Calculated properties

heavily magnesium-doped GaSb (F-43m, 1.1×10²¹ dopant atoms/cm³ on 6.25% of the gallium sites), neutral dopants in a periodic supercell, undoped r2SCAN+rVV10 lattice parameters / r2SCAN (remark: not checked against measurements) / calculated strain-induced band-gap shift (dopant lattice strain only) -0.065 eV
H_i in the interfacial region of GeO2 on Ge(110), distance to interface 2 = 0.9 Å, in a-GeO2, CN(O) = 1 at q = +1, CN(O) = 1 at q = -1 / HSE06 (remark: one site in one model; includes a wider rearrangement of the stack; the H stays a proton, with its electrons on the stack's own atoms; this method missed its lab check) / Hubbard U of the defect level, U_eff, with q = 0 as the middle charge state -0.41 eV
boron arsenide (No. 216), [221] tensile deformation with full transverse and shear relaxation / HSE06 on r2SCAN geometries (remark: on a coarse k-mesh that may miss the band edges) / bandgap at the r2SCAN peak stress 0.58 eV
reaction Ti(N(CH3)2)2Cl2* → Ti(N(CH3)2)Cl2* + N(CH3)2* on Si-terminated C54-TiSi2(111) precovered with 17.6 Ti per nm², cell cross-section 1.36 nm^2 / rev-vdW-DF2 (remark: the program warned about an electronic state) / Ti-N separation at the saddle point for the dissociating bond 2.93 Å / ν‡ (magnitude of the imaginary frequency, fixed slab) 70 1/cm / Q_ads^TS (Bader, net) -1.93 e / ΔE_ZPE‡ for the forward reaction -0.04 eV
divanadium nitride (No. 162), vacancy-mediated iron diffusion, on the V sublattice, in a pair with one V vacancy / RPBE on r2SCAN geometries / μ(Fe) in the lowest-energy state 1.65 μB
cubic La2O3 (Ia-3), Al on La's site, on the 24d site with 6 O neighbours at a mean 2.45 Å / HSE06 (remark: a charge may not be stable; a further charge may be stable) / lowest stable charge state -2 e
gallium(III) nitride (No. 186), N PKA, wurtzite phase, primary knock-on atom with 4 Ga nearest neighbors, 192-atom simulation cell, T = 0 K, initial velocity along [-0.37 1 -0.63 0.32], 20° from the vector to a nearest neighbor, aimed 0.7 Å wide of the Ga atom 1.8 Å ahead, one 29.7 eV recoil event / r2SCAN molecular dynamics / distance between the recoiling atom and its original site 2.78 fs into the recoil 0.55 Å / distance between the recoiling atom and its original site 3.92 fs into the recoil 0.74 Å / distance between the recoiling atom and its original site 5.11 fs into the recoil 0.91 Å / distance between the recoiling atom and its original site 8.22 fs into the recoil 1.11 Å / distance between the recoiling atom and its original site 12.12 fs into the recoil 1.36 Å / distance between the recoiling atom and its original site 17.91 fs into the recoil 1.90 Å
a-InGaO (In:Ga = 1:2), O atom (bonded to 3 Ga; 2.90 Å from the defect) at an O vacancy (charge 0; the missing O was bonded to 3 Ga; nearest metals Ga at 1.6 Å, Ga at 1.7 Å, Ga at 2.3 Å, Ga at 2.9 Å and Ga at 3.1 Å) / HSE06 on r2SCAN geometries (remark: such values missed their lab check; a learned potential made the glass) / oxygen-17 quadrupolar coupling C_Q 5.74 MHz
ordinary-density a-SiO2 constructed with a bond-switching algorithm, one Cl2 molecule, at one cell's bottleneck, in a ring of 7 Si and 7 O atoms, centred 1.94 Å from the nearest atom of the undisturbed glass, closest contact Cl to O 2.66 Å / transition-state theory on r2SCAN+rVV10 (remark: not checked against measurements; the glass is a bond-switching model; uncertain by an order of magnitude or more; a real film may be far more permeable) / common logarithm of that cell's permeation coefficient in mol/(m s Pa) for a dilute gas at 200 °C -35.5 / common logarithm of that cell's permeation coefficient in mol/(m s Pa) for a dilute gas at 400 °C -29.8 / common logarithm of that cell's permeation coefficient in mol/(m s Pa) for a dilute gas at 900 °C -23.9
one H atom on free-standing monolayer h-BN with a six-atom hole (one ring) whose 6 rim atoms each carry one H, in the landing configuration / r2SCAN+rVV10 / distance along the surface normal from the sheet mid-plane 0.86 Å / Bader effective charge of H -0.39 e / local magnetic moment of H (PAW sphere) 0.14 μB / nearest-neighbor distance from guest H to sheet B 1.27 Å / maximum displacement of the membrane atoms 0.97 Å / total magnetization 1 μB
AsH3 adsorbed on a bare Si0.5Ge0.5(100) slab, p(2×2), dimers buckled, adsorbed as the whole molecule, 0.82 per square nanometre / r2SCAN+rVV10 (remark: this method missed its lab check; one random arrangement of the alloy; at best metastable, as a reacted form is lower in r2SCAN+rVV10) / Ead (negative values indicate attraction to the surface) -0.98 eV
bare Co(0001), F atom (bonded to N; one of 3 alike) of intact adsorbed NF3, coverage 1.19 per nm² / r2SCAN ΔSCF on r2SCAN+rVV10 geometries (remark: not checked against measurements; at best metastable, as a reacted form is lower) / F 1s BE shift (after adding the work function of the surface without adsorbates, reference: F attached to N in NF3 vapor) -4.08 eV / F 1s BE shift, initial-state part (adsorbate-free surface WF added, reference: F bonded to N in gas-phase NF3) 0.51 eV / F 1s BE shift due to final-state effects, referenced to F bound to N in NF3 vapor (WF of the adsorbate-free surface added to the BE) -4.59 eV
aluminum nitride, V_Al-Hf_Al pair, charge +1, spin 3/2, about Cs symmetry, nucleus: Al with 4 N at 1.85 to 1.89 Å, 3.82 Å from the atom with the most spin, mean of 2 alike / HSE06 (remark: the ground state is unsure; the isotropic part lacks core polarization) / ²⁷Al isotropic hyperfine coupling constant -8.67 MHz / axial part b of the aluminum-27 hyperfine interaction (A∥ = A_iso + 2b) 0.49 MHz
the transition state of the gas-phase reaction Hf(CH3)2Cp2 + SiH3OSiOSiH3 → Hf(Si(CH3)(OSiH3)2)(CH3)Cp2, singlet path; second reactant: a molecular model of a twofold Si, which is a silylene; surface modeled: silica / ωB97X-D3(BJ) / Hf···C separation in the bond undergoing cleavage 2.28 Å / Hf-C Mayer bond order (breaking bond) 0.97 / Hf···Si separation in the nascent bond 3.56 Å / MBO(Hf···Si) for the bond being formed 0.22 / Si···C separation in the nascent bond 2.88 Å / MBO(Si···C) for the bond being formed 0.13
Ga-N bond breaking by HF(aq) in GaN modeled as a Ga(OH)2(H2O)-NH2 cluster, 3 additional explicit water molecules, 1 M etchant, pathway in which the metal first binds the incoming group / r2SCAN-D4/SMD//B3LYP-D4 (remark: this method missed its lab check; includes the metal's uptake of water; the metal may hold too few waters) / Gibbs free energy of the reactant complex relative to the separated reactants at 25 °C 2.3 kJ/mol
Ir (Fm-3m), solute Ru on the (111) surface, unreconstructed, with the B step (close-packed, with a triangular microfacet), on the vicinal (332) surface with terraces 12.5 Å wide, one Ru per 8.1 Å of step, with Ru in place of a top-layer Ir atom at the step's foot / PBEsol (remark: converged only to about 0.04 eV) / WF shift vs. the pristine surface 0.12 eV
free-standing (111) slab of polar orthorhombic (Pca21) ZrO2 with 6 cation layers, polar axis c, 1 × (OH⁻ on +P face, H⁺ on −P face) per 46 Å² cell, 2 Gd on Zr sites and 1 O vacancy per cell, dopants in the outermost cation plane on the negative side / LDA on r2SCAN+rVV10 geometries (remark: the same calculation in r2SCAN+rVV10 missed its lab check; includes a lasting rearrangement of the host; the doped film is only metastable with the dopants in the middle) / E_seg vs. mid-film position (negative = favourable) -0.615 eV per Gd
4H-SiC (P63mc), B on Si's site next to Sc on Si's site, 4H polytype, charge 0, on the Si site with 4 C at 1.88 to 1.89 Å / r2SCAN / q_Bader(Si) for one atom 2.7 Å from the defect center (higher of 2 distinct values at this distance) 2.72 e / Bader charge on a single Si atom at 2.8 Å from the defect centre 2.65 e / Bader charge on a single C atom at 2.8 Å from the defect centre -1.90 e / Bader charge on a single C atom at 3.4 Å from the defect centre -2.68 e / Bader charge on a single C atom at 3.5 Å from the defect centre -2.63 e / Bader charge on a single Si atom at 3.9 Å from the defect centre 2.73 e
monoclinic (P21/c) Hf0.75Zr0.25O2 with Ca on 3.12% of the cation sites and compensating vacancies on 1.56% of the O sites, stress-free, one quasi-random Hf23Zr8CaO63 cell / r2SCAN+rVV10 / crystal density 8.815 g/cm³ / ω_eff of the polar phonons 344 1/cm
amorphous phase of In-Ga-Zn-O with 2:1:3 cation stoichiometry, O atom (bonded to 1 In, 1 Ga and 1 Zn; 3.25 Å from the defect) at interstitial H (charge -1; as a hydroxyl; nearest metals Zn at 2.5 Å, Zn at 2.6 Å, In at 2.8 Å, Ga at 3.0 Å and In at 3.2 Å) / r2SCAN (remark: not checked against measurements; a learned potential made the glass; it may ionize in a larger cell; metals trap two of the electrons, and in HSE06 such forms are almost never as stable as charge +1; includes a lasting rearrangement of the glass; without the cell's charged background, about 0.2 eV higher per unit of positive charge; with the core hole its sign may differ) / ΔEB(O 1s, initial state) with respect to the pristine-film O average 0.08 eV / O 1s BE shift (initial state only, same atom, defective minus pristine) 0.34 eV
amorphous In-Zn oxide (In:Zn = 2:1), O atom (of a hydroxyl; neighbours In at 2.25 Å (which has 6 O), In at 2.29 Å (6 O), In at 2.30 Å (6 O); H at 0.983 Å; 0.98 Å from the defect) at interstitial H (charge +1; as a hydroxyl; nearest metals Zn at 2.4 Å, In at 2.5 Å, In at 2.6 Å, In at 2.7 Å and Zn at 2.8 Å) / r2SCAN ΔSCF (remark: a learned potential made the glass; without the cell's charged background, about 0.2 eV higher per unit of positive charge) / O 1s binding energy relative to the average for oxygen in the defect-free film 1.76 eV
rhombohedral lanthanum aluminum oxide, Cr_Al, net magnetization 1 μB (q = +2), 2 μB (q = +1) / r2SCAN (remark: such energies were too low in their lab check) / vertical emission energy for radiative electron capture at charge state +2 3.35 eV / vertical photoionization energy for hole emission from charge state +2 1.04 eV
a-GaZnO (Ga:Zn = 5:1), H atom (neighbours Ga at 1.55 Å (which has 3 O); nearest O at 2.47 and 2.66 Å) at an O vacancy holding one H (charge +1; as H on metal; the missing O was bonded to 3 Ga; nearest metals Ga at 1.8 Å, Ga at 2.1 Å, Ga at 2.9 Å, Ga at 3.1 Å and Ga at 3.7 Å) / LAK on r2SCAN geometries (remark: such values missed their lab check, which had only other elements; a learned potential made the glass; includes a lasting rearrangement of the glass) / ²H QCC (C_Q) 0.078 MHz / EFG asymmetry parameter η 0.07
reaction Cu(dmap)2* → Cu(CH3N(CH2)CH2CH(CH3)O)(dmap)* + H* on Al/Cu-terminated θ-CuAl2(101), dmap: 1-dimethylamino-2-propoxide / RPBE//rev-vdW-DF2 (remark: this method puts whole depositions too far uphill; a bond is so stretched that an adsorbate may be little more than its pieces; the surface itself rearranges) / reaction energy with each species adsorbed separately 0.64 eV